## Pt6CuSb [P4/mmm], P4/mmm-type order, 67% pairs of dissimilar atoms
rev-vdW-DF2 results
remark: doubtful
density of states within about 0.4 eV of the Fermi level: 0.736 states/eV per atom

## CdAl4Sb4Se [R3m]
DFT-HSE06 results
theoretical band gap: 1.52 eV

## HNiOF [R3m], two-up, two-down spin sequence
sX-LDA results
theoretical band gap: 5.88 eV

## RuCoPtPd [Pmmm]
PBEsol+SOC results
net magnetic moment: 0.61 μB per atom